First-principles data

GeBiSb3Te7 (P3m1) was studied in rVV10, where its heat of formation equals -0.1 eV/atom.
Within rSCAN, HfZr2GeO8 (P2/m, No. 10) (remark: doubtful: it includes the strain energy of another functional's geometry) is found to have a heat of formation of -3.1 eV/atom.
chalcopyrite CuAlS2 (I-42d) was studied in DFT-PBEsol, where its heat of formation equals -0.8 eV/atom.
Within DFT (LDA), SrSnS3 (Pnma, No. 62) (remark: doubtful: it includes the strain energy of another functional's geometry) is found to have a heat of formation of -1.3 eV/atom.
AgSnF6 (P-1) was studied in DFT-r2SCAN (remark: doubtful: it includes the strain energy of another functional's geometry), where its heat of formation equals -2.1 eV/atom.
Within vdW-DF-cx, Ba2HfZrO6 (P4/mmm, No. 123) (remark: doubtful: it includes the strain energy of another functional's geometry) is found to have a heat of formation of -3.7 eV/atom.
Within DFT-PBE, SrZnOTe (Cmcm, No. 63) is found to have a heat of formation of -1.4 eV/atom.
RuNi2AgAl4 (R-3m, No. 166) was studied in DFT-PBE, where its heat of formation equals -0.5 eV/atom.